| formula | space group | case | theory | remark | result |
|---|---|---|---|---|---|
| the reaction N2H4* → NH2NH* + H* on Ru(10-11) | - | - | optB88-vdW//rev-vdW-DF2 | not checked against measurements | reaction energy at infinite separation of the adsorbed species -0.81 eV |
| wurtzite aluminum nitride | P6$_3$mc | gold interstitial defect (Au$_\text{i}$) | DD-RSH-CAM | a lower state may be missing; spin-orbit coupling matters here, and is left out; less sure for a partly filled d or f shell; a charge may not be stable; this method missed its lab check | (+2/+3) triple donor level above the valence band 0.50 eV; (+2/+3) triple donor level below the conduction band 5.90 eV; (+1/+2) double donor level above the valence band 0.68 eV; (+1/+2) double donor level below the conduction band 5.72 eV |
| clean (111) surface of rhodium | - | Mo atom (in F5Mo; bonded to 5 F, and to Rh of the surface) of the adsorbed product of the step MoF6 → MoF5* + F*, surface coverage 1.01 nm⁻² | r2SCAN ΔSCF on r2SCAN+rVV10 geometries | its lab check passed, but had no case like this; its calibration, in a metal, may not carry over; the product may have lower forms; less sure for a transition metal in a compound | Mo 3d5/2 core-electron binding energy (CEBE) from E$_F$ on a scale anchored to one measured line 230.41 eV |
| low-density a-InGaZnO$_4$ model with ρ = 5.24 g·cm⁻³ | - | H atom (of a hydroxyl; nearest O at 0.974 and 2.39 Å; its O has Ga at 1.94 Å (which has 4 O), Zn at 2.11 Å (4 O), In at 2.24 Å (6 O)) at interstitial H (charge +1; as a hydroxyl; nearest metals Ga at 2.3 Å, Zn at 2.6 Å, In at 2.6 Å, Zn at 3.1 Å and Zn at 3.4 Å) | DFT (r2SCAN) | such values missed their lab check, which had only other elements; a learned potential made the glass | nuclear quadrupole coupling constant C_Q of ²H 0.274 MHz; asymmetry parameter of the nuclear quadrupole interaction 0.07 |
| baddeleyite-type hafnium dioxide | - | palladium incorporated on the hafnium sublattice (Pd$_\text{Hf}$), total magnetic moment 1 μB for q = +1 and 0 μB for q = 0 | HISS | the host also self-traps holes; such values missed their lab check | vertical optical ionization energy, hole to the valence band, initial charge state +1 2.19 eV |
| copper | Fm$\bar{3}$m | Cu-site Ta impurity at the edge dislocation (b = 1/2⟨110⟩), Burgers vector b = 1/2⟨110⟩, ξ = ⟨112⟩, glide on (111), linear defect density of 1 per 8.7 Å | DFT-PBEsol | - | Ta nearest-neighbour distance at the dislocation core 2.53 Å; Löwdin charge on Ta at the dislocation core -0.55 e; separation between the most favourable binding site and the centre of the dislocation core 4.3 Å; Voronoi excess volume of its most favourable core site before segregation 5.9 % |
| rutile TiO$_2$ with 2 Al_Ti and 1 V_O per 16-f.u. cell | - | +2% biaxially strained (101) film, most stable arrangement identified, space group P1, axes as in ideal rutile, single-domain state at constant strain and 0 K | DFT-PBEsol | the same calculation in r2SCAN+rVV10 missed its lab check; the rutile cell can't hold a distortion that may lower it; for one orientation of the dopants; the cell is polar, so this may be a frozen ferroelectric's response; undoped rutile TiO2 comes out much too soft | lowest eigenvalue of ε(0) 65.1; intermediate principal static dielectric constant 93.4; largest principal static dielectric constant 164 |
| wurtzite AlN co-doped with Ca (16.7% of cation sites) and Zr (16.7% of cation sites) | - | (0001) film, 0% biaxial strain, one Al$_{32}$Ca$_8$Zr$_8$N$_{48}$ SQS, single-domain | r2SCAN+rVV10 | not checked against measurements | elastic stiffness C$_{11}$ 267 GPa; elastic stiffness C$_{12}$ 132 GPa; elastic stiffness C$_{13}$ 116 GPa; elastic stiffness C$_{33}$ 220 GPa; elastic stiffness C$_{44}$ 80 GPa |